First-principles data

Compound & Symmetry & System & Method & Remark & Result \\
\hline
DyMoO4Cl & C2/m & O on Cl's site, in the growth that favours it most & r2SCAN with HSE06 band edges & - & midgap formation energy 2.11 eV \\
anti-Ruddlesden-Popper Ba$_4$Sb$_2$O & - & (103)-oriented surface, a half layer of Ba termination above Sb, from the bulk band edges & r2SCAN+rVV10 & - & E$_{vac}$ − E$_{CBM}$ 1.09 eV \\
Nb$_{0.233}$Ni$_{0.767}$B & Cmcm & randomly mixed alloy & r²SCAN & The cell didn't keep the structure that is given, since its atoms moved up to 1.1 Å from their sites, so its values are those of a distorted form & ΔH$_{mix}$ 111.2 meV atom⁻¹; regular-solution interaction parameter 1.243 eV per shared site; density 7.22 g/cc; relative excess volume V^E/V$_{Vegard}$ 3.1 % \\
1T-ZrSe$_2$ & P$\bar{3}$m1 & Ta$_{\mathrm{Zr}}$ center, in the growth limit that most favours this defect & r2SCAN+rVV10 with HSE06 band edges & - & midgap formation energy 0.27 eV \\
Ba2 Cu1 F6 & Cmce & (311)-oriented surface, F termination above 2 F & r²SCAN & - & E$_{surf}$ 0.46 J m⁻² \\
Ag1 Ga1 Mg1 Se3 & Cm & vanadium substitutional on magnesium & r2SCAN+rVV10 with HSE06 band edges & - & no-phonon line energy for hole trapping by the defect in charge state 0 0.68 eV; E$_{rel}$ (h⁺ capture at q = 0) 0.32 eV; average phonon energy ⟨ħω⟩ for hole trapping at a defect of charge 0 21 meV; S (Huang–Rhys, lower bound) for h⁺ capture at q = 0 14.9; classical hole capture barrier from the configuration coordinate diagram (initial charge 0) 0.11 eV; PL peak position for radiative hole capture by the 0 charge state 0.37 eV \\
Cs1 Er1 Se3 Zn1 & Cmcm & Zr$_{\mathrm{Er}}$ center, in the growth limit that most favours this defect & r2SCAN+rVV10 with HSE06 band edges & - & midgap formation energy 0.09 eV \\
ordered Sr$_{0.5}$Ca$_{0.5}$Ge & Pmc2$_1$ & (001)-oriented surface, Sr termination above Ge and, on the other side, Ca termination above Ge & r²SCAN & - & average surface formation energy 0.96 J m⁻²; mean tensile surface stress τ (in-plane average) 0.8 N/m \\
ZnSi0.5Ge0.5N2 & Pna21 & random alloy & HSE & - & calculated E$_g$^SOC 4.10 eV; calculated E$_g$ bowing factor 0.43 eV \\
AgScP2S6 & P-31c & Ag vacancy, in the growth that favours it most & r2SCAN+rVV10 with HSE06 band edges & further charges may be stable & midgap formation energy -0.30 eV \\
F3 Mo1 & R$\bar{3}$c & (0001)-oriented surface, a half layer of Mo termination above 3 F & r2SCAN+U & - & m$_{loc}$ of the uppermost Mo sites 2.09 μB \\
Bi2Te3 & C2/m & Zr on Bi's site, site 4i at 0.23 0 0.69, in the growth that favours it most & r2SCAN+rVV10 with HSE06 band edges & - & midgap formation energy 0.45 eV \\
stibiocolumbite (NbSbO$_4$) & - & V$_{\mathrm{O}}$ center, Wyckoff position 4a (0.08, 0.7, 0.44) & HSE & further charges may be stable & (+2/+1) charge transition level above the VBM 3.00 eV; (+2/+1) charge transition level below the CBM 0.73 eV; (+1/0) charge transition level above the VBM 3.00 eV; donor ionization energy (+1/0) 0.72 eV \\
PbZr0.75Hf0.25O3 & Pbam & random alloy & r²SCAN & - & ΔH$_{mix}$ 0.2 meV atom⁻¹; regular-solution interaction parameter 0.005 eV per shared site; density 8.55 g/cc; relative excess volume V^E/V$_{Vegard}$ 0.0 % \\
beta-BeO & - & O$_{\mathrm{i}}$ center, in the growth limit that most favours this defect & r2SCAN with HSE06 band edges & - & midgap formation energy 4.31 eV \\
zircon-type LuVO$_4$ & I4$_1$/amd & Zr$_{\mathrm{Lu}}$ center & r2SCAN with HSE06 band edges & further charges may be stable & number of unpaired spins in charge state +1 0.00; number of unpaired spins in charge state 0 1 \\
Ag1 In2 Sb1 Te2 & Cmc2$_1$ & Sn$_{\mathrm{In}}$ center & HSE & - & (+1/0) charge transition level above the VBM 0.33 eV; donor ionization energy (+1/0) 0.15 eV; acceptor ionization energy (0/-1) 0.38 eV; (0/-1) charge transition level below the CBM 0.10 eV \\
Nb3P & I-4 & (110) surface, ending in Nb over Nb, Nb and P & r²SCAN & - & E$_{surf}$ 2.07 J m⁻² \\
Cd1 Cu2 S1 Sn1 Te3 & Cm & (010)-oriented surface, a half layer of Te termination above Cu & r2SCAN+rVV10 & - & direction-averaged surface stress (tensile positive) 0.1 N/m \\
SrCaSi & Pnma & N on Si's site & r2SCAN with HSE06 band edges & - & (+1/0) charge transition level above the VBM 0.68 eV; donor ionization energy (+1/0) 0.17 eV \\
NaLi3SiO4 & I41/a & Na on Li's site, site 16f at 0.03 0.09 0.56 & r2SCAN with HSE06 band edges & - & full width at half maximum of the emission band at 300 K for electron capture at charge +1 0.85 eV \\
HgZnTe2 & P-4m2 & (112) surface, ending in Te over HgZn, from the bulk band edges & r2SCAN+rVV10 & - & E$_{vac}$ − E$_{CBM}$ 4.58 eV \\
Cu2 Ga2 S3 Te1 & C2 & Tm substitutional on Cu & HSE & further charges may be stable; 4f levels left out & (+2/0) charge transition level above the VBM 1.00 eV; (+2/0) charge transition level below the CBM 0.77 eV \\
Tl10Hg3Cl16 & I4/m & neutral Hg vacancy, site 4d at 0 0.5 0.25, Hg-rich & r2SCAN+rVV10 & - & defect formation enthalpy ΔH$_f$ 2.89 eV \\
Li1 Se2 Tb1 & R$\bar{3}$m & N$_{\mathrm{Se}}$ center, in the growth limit that most favours this defect & r2SCAN with HSE06 band edges & further charges may be stable & midgap formation energy 1.28 eV \\
O6 Pb2 Ti1 Zr1 & R3m & H$_{\mathrm{O}}$ center, Wyckoff site 9b, x = 0.17, y = 0.83, z = 0.29 & r2SCAN with HSE06 band edges & - & no-phonon line energy for hole trapping by the defect in charge state 0 3.23 eV; E$_{rel}$ (h⁺ capture at q = 0) 0.87 eV; average phonon energy ⟨ħω⟩ for hole trapping at a defect of charge 0 78 meV; classical hole capture barrier from the configuration coordinate diagram (initial charge 0) 1.62 eV; PL peak position for radiative hole capture by the 0 charge state 2.37 eV; emission bandwidth at 300 K for hole capture by a center of charge 0 0.64 eV \\
Ca1 O8 Zn7 & P3m1 & (11$\bar{2}$0)-oriented surface, CaZn$_3$O$_4$ termination above O, from the bulk band edges & r²SCAN & - & E$_{vac}$ − E$_{CBM}$ 3.55 eV \\
B6 Ba3 F2 O11 & P2$_1$ & (001)-oriented surface, BaO termination above BO & r²SCAN & - & energy of filled surface states above the top of the valence band 0.40 eV; direction-averaged surface stress (tensile positive) 0.0 N/m \\
Ag4 P2 S7 & C2/c & Ag$_{\mathrm{i}}$ center & r2SCAN with HSE06 band edges & - & (+1/-1) charge transition level above the VBM 1.75 eV; (+1/-1) charge transition level below the CBM 1.15 eV \\
tetragonal CsPb$_2$Cl$_5$ & - & (102)-oriented surface, Pb termination above 2 Cl & r2SCAN+rVV10 & - & shift of the outer Pb atoms toward the vacuum, relative to the slab midplane -0.26 angstrom \\
Ruddlesden–Popper Sr$_3$Ti$_2$O$_7$ & - & Sr$_{\mathrm{i}}$ center, in the growth limit that most favours this defect & r2SCAN with HSE06 band edges & further charges may be stable & midgap formation energy 0.40 eV \\
S7 Y5 & C2/m & - & r²SCAN & - & NN Y–S separation 2.68 angstrom \\